DFT results

Zr2GaSb3 (space group P-4m2, no. 115); DFT (r2SCAN); interband ε2 at 0.5 eV 27; interband ε2 at 0.75 eV 21; interband ε2 at 1 eV 21; interband ε2 at 1.25 eV 16; interband ε2 at 1.5 eV 15; interband ε2 at 2 eV 15
RhAl4 (space group C2/c); DFT (r2SCAN); 4d-projected electron count per Rh site in the occupied bands 8.5; centre of gravity of the occupied Rh 4d states with respect to the Fermi energy -3.77 eV; 3p-projected electron count per Al site in the occupied bands 2.1; centre of gravity of the occupied Al 3p states with respect to the Fermi energy -4.25 eV
Ti2S3 (space group R-3, no. 148); DFT (r2SCAN); ⟨V_Bader⟩(Ti) 9.3 Å^3; ⟨V_Bader⟩(S) 23.3 Å^3
BaNi2Sb2 (space group I4/mmm, no. 139); DFT (r2SCAN); 5p-projected electron count per Ba site in the occupied bands 6.0; centre of gravity of the occupied Ba 5p states with respect to the Fermi energy -13.62 eV; 3d-projected electron count per Ni site in the occupied bands 9.0; centre of gravity of the occupied Ni 3d states with respect to the Fermi energy -1.74 eV; 5s-projected electron count per Sb site in the occupied bands 1.7; centre of gravity of the occupied Sb 5s states with respect to the Fermi energy -9.86 eV